First-principles data

[r2SCAN with semicore states] non-crystalline InGaZnO4, Zn atom (bonded to 4 O at 1.91 to 2.24 Å), non-defective cell, melt-quench realization 2 (remark: such values missed their lab check; a learned potential made the glass): quadrupole coupling C_Q of ⁶⁷Zn = 32.2 MHz